HSE06+rVV10 on r2SCAN+rVV10 geometries gives single Cs atom on a freestanding h-BN monolayer with a tetravacancy made by removing one boron atom and its three nearest neighbours (remark: the same calculation in r2SCAN+rVV10 missed its lab check) an E_ads at the most favorable site, referenced to the isolated atom, positive for binding of 0.90 eV, a penetration transition-state energy vs. free atom of 5.62 eV, an energy of the most strongly bound site measured from the adatom state on the pristine sheet of -0.62 eV and a relative energy of the pass-through transition state (zero: adatom on pristine sheet) of 5.90 eV.

binary-encounter-Bethe (BEB) theory on Hartree-Fock orbitals with an ωB97M-V threshold predicts that gaseous GaF3(py) (name: trifluoro(pyridine)gallium) (remark: not checked against measurements) has a 100 eV total electron ionisation (EI) cross-section of 15.4 Å², a 200 eV total electron ionisation (EI) cross-section of 13.5 Å², a 500 eV total electron ionisation (EI) cross-section of 8.68 Å² and a 1000 eV total electron ionisation (EI) cross-section of 5.51 Å².

optB88-vdW//rev-vdW-DF2 predicts that the reaction chain-C6* → 2 CCC* on Ru/Si-terminated CsCl-type RuSi(110) (chain-C6: a chain of bare carbon atoms) (remark: not checked against measurements) has a surface reaction energy ΔE, each adsorbate in its own cell of 0.88 eV.

PBEsol on HSE06 geometries predicts that Ni on Hf's site in monoclinic HfO2 in P21/c (charge -1, spin 1/2, about C1 symmetry, nucleus: Hf with 7 O at 2.04 to 2.25 Å, 3.78 Å from the atom with the most spin) (remark: the ground state is unsure) has a spin-up minus spin-down electron count in the atom's Voronoi cell of -0.001 electrons.

r2SCAN meta-GGA predicts that a B interstitial defect (B_i) in 4H-CSi in No. 186 (4H polytype, charge state +1) (remark: such values missed their lab check; the frozen core may make Si's shifts 10 to 20% too large) has an average change in silicon 2p binding energy from its perfect-crystal value for 3 atoms 2.2 Å from the defect center (initial-state approximation) of 1.07 eV, an average change in silicon 2p binding energy from its perfect-crystal value for 3 atoms 2.3 Å from the defect center (initial-state approximation) of 0.36 eV and an average change in silicon 2p binding energy from its perfect-crystal value for 2 atoms 3.7 Å from the defect center (initial-state approximation) of 0.86 eV.

ωB97M-V/C-PCM//B3LYP-D4 predicts that the aqueous cleavage of the Si-N bond of Si(NH2)2F-NHSiH3 (a cluster model of silicon nitride) by water (6 further explicit waters, in pure water, associative path) (remark: this method missed its lab check; in ωB97M-V/SMD it lies below a neighboring minimum, so is no barrier from that side) has a relative Gibbs energy of TS2 (hydrogen transfer, 25 °C, separated reactants as zero) of 61.6 kJ/mol, a G_rel of the 3rd TS (2 H transfers, T = 25 °C, separated reactants as reference) of 59.5 kJ/mol and a G(TS5) − G(separated reactants) for H transfer at 25 °C of 18.7 kJ/mol.

LAK on r2SCAN geometries predicts that a Zn atom (bonded to 4 O; 2.08 Å from the defect) at an O vacancy holding one H (charge +1; as H on metal; the missing O was bonded to 2 In and 1 Zn; nearest metals Zn at 2.1 Å, In at 2.1 Å, In at 2.1 Å, Ga at 3.0 Å and Zn at 3.5 Å) in amorphous InGaZnO4 (cooled at 3 K/ps) (remark: such values missed their lab check; a learned potential made the glass) has a C_Q (e²qQ/h) of ⁶⁷Zn of 28.2 MHz.

r2SCAN meta-GGA predicts that 12.5 cat.% Y + 6.25 cat.% Ce co-doped tetragonal HfO2 (P42/nmc) with compensating O vacancies on 3.12% of O sites (fully relaxed, single Hf26Y4Ce2O62 SQS) (remark: the same calculation in r2SCAN+rVV10 missed its lab check; the tetragonal cell is distorted, and is tetragonal only on average; linear only in small fields; functionals disagree widely) has a mean static dielectric constant at fixed strain of 26.4, a smallest eigenvalue of the static εr tensor at zero strain change of 22.2, an intermediate principal static dielectric constant (strain-clamped) of 27.0 and a largest principal static dielectric constant at fixed strain of 30.1.

B2GP-PLYP-D3(BJ)//ωB97X-D3(BJ) predicts that dissociative electron capture by gaseous Pt(CO)2(NH3) to form the Pt(CO)(NH3)⁻ anion and neutral CO (remark: not checked against measurements) has a 0 K thermochemical threshold energy of 0.25 eV.

HSE06 hybrid DFT gives a Sb dopant on an Al site (Sb_Al) in sapphire (Al2O3) (charge-state-specific ground-state geometry) (remark: not checked against measurements) a (1-/0) level relative to the valence band maximum of 6.82 eV, a pressure dependence of the (0/-1) level above EV, d(ET − EV)/dP of 25 meV/GPa and a pressure coefficient of EC − ε(0/-1) of 27 meV/GPa.

RPBE ΔSCF on r2SCAN+rVV10 geometries gives a surface N atom (bonded to 5 Ti, and to Si of the adsorbate; 0.3 Å above the adsorbate-free surface's top heavy atom) beside the adsorbed product of the step SiMe3(NMe2) → SiMe3* + NMe2* on bare (100) face of TiN (coverage 0.86 × 10¹⁴ cm⁻²) (remark: its lab check passed, but had no case like this; the product may have lower forms) a N 1s core-level binding energy (CLBE, Fermi-level reference, aligned to one measured peak) of 397.55 eV and a nitrogen 1s core-electron binding energy shift (ΔCEBE) from the same level in the substrate of 0.33 eV.

ωB97M-V//ωB97X-D3(BJ) gives the gas-phase dissociation Ru(MeCp)2⁺ → Ru(MeCp) + MeCp⁺ (remark: not checked against measurements; a ground state's spin is unsure) a dissociation energy at 0 K of 6.94 eV.